{"formula": "scandium gallium aluminum nitride (ScGa2Al3N6)", "sg": "Cm", "xc": "PET-OMat-S (machine-learned potential)", "isotropic shear modulus μ (Hill approximation) [GPa]": 90.50, "aggregate Young's modulus Y (VRH) [GPa]": 230.7, "ν_VRH": 0.275, "longitudinal wave velocity of the polycrystalline aggregate [km/s]": 8.368, "transverse sound velocity vt of the polycrystalline aggregate [km/s]": 4.664, "Debye temperature from elastic constants [K]": 682.6}
{"formula": "CrCTe", "sg": "Pmn21", "case": "+2% biaxial strain in the (010) plane, other dimensions held", "xc": "PBE", "electronic density of states near the Fermi level (within about 0.2 eV) [states/eV per atom]": 0.329, "spin polarization around the Fermi energy [%]": 71.40, "largest on-site spin moment [Bohr magnetons]": 2.382, "strain energy Es [meV per atom]": 10.80, "average in-plane stress (σxx + σyy)/2 (tensile > 0) [GPa]": 5.451}
{"formula": "sodium tantalum niobium oxide (Na2TaNbO6)", "sg": "P4/mmm", "xc": "SevenNet-l3i5 (machine-learned potential)", "softest optical mode frequency at q = 0 (negative if unstable) [cm-1]": -152.8}
{"formula": "Mo", "sg": "Im-3m", "xc": "PBEsol", "electronic density of states near the Fermi level (within about 0.2 eV) [states/eV per atom]": 0.618, "mean magnitude of the group velocity on the Fermi surface [10⁵ m/s]": 7.984, "elastic tensor component C11 [GPa]": 496.3, "expt.": "C11 465 GPa (bcc, single crystal)"}
{"formula": "In3GaSe3S", "sg": "P3m1", "case": "biaxially strained by +0.8% in the (0001) plane", "xc": "PBE+D3(BJ)", "volume per atom [Å³/atom]": 27.5}
{"formula": "hafnium telluride (HfTe2)", "case": "isolated sheet", "xc": "HSE06", "theoretical band gap [eV]": 0.00}
{"formula": "In5Sb4Bi", "sg": "R3m", "case": "uniaxially strained by +0.75% along [0001]", "xc": "PBEsol", "lattice parameter a [Å]": 4.635, "c-axis lattice parameter [Å]": 57.15, "density [g cm⁻³]": 5.949, "mean NN distance [Å]": 2.839, "shortest bond length from Sb to its first coordination sphere [Å]": 2.833, "distance from Sb to its farthest first-shell neighbor [Å]": 2.838}
{"formula": "NbSn2SSe5", "case": "isolated sheet", "xc": "PBEsol", "electronic density of states near the Fermi level (within about 0.2 eV) [states/eV per atom]": 0.224}
{"formula": "HfSiO4", "sg": "F-43m", "case": "+2% biaxial strain in the (111) plane, other dimensions held", "xc": "PBEsol", "remark": "doubtful", "direction-averaged hole mass mh (harmonic mean) [m0]": 1.828}
{"formula": "AuCu5Sn6", "sg": "P-3m1", "xc": "optB88-vdW", "electronic density of states near the Fermi level (within about 0.4 eV) [states/eV per atom]": 0.330}
{"formula": "L10 PdAu", "sg": "P4/mmm", "xc": "SCAN", "remark": "doubtful: it includes the strain energy of another functional's geometry", "energy relative to the ordered P4/nmm structure [meV per atom]": -42.40}
{"formula": "Sn2Ge2SeS2Te", "sg": "Pm", "case": "uniaxially strained by +0.8% along [001]", "xc": "PBE0@PBE", "theoretical minimum vertical band gap [eV]": 1.579}
{"formula": "KTiHf2O6", "sg": "C2/m", "xc": "PBE", "density [g cm⁻³]": 5.782, "mean NN distance [Å]": 2.070, "lattice parameter a [Å]": 11.18, "lattice constant b [Å]": 5.685, "c-axis lattice parameter [Å]": 5.438, "conventional unit cell angle β [degrees]": 116.2}
{"formula": "MgSiF6", "sg": "P4/mmm", "xc": "LDA", "volume per atom [Å³/atom]": 12.9}
{"formula": "GeZr2O6", "sg": "C2", "xc": "PBE", "conduction-band effective mass [m0]": 0.72}
{"formula": "body-centered cubic Nb", "xc": "PBE", "lattice parameter a [Å]": 3.313, "density [g cm⁻³]": 8.488, "mean NN distance [Å]": 2.869, "minimum distance from Nb to any other atom [Å]": 2.869, "expt.": "a = 3.3 Å (293 K, X-ray diffraction), density 8.57 g/cm³ (at STP)"}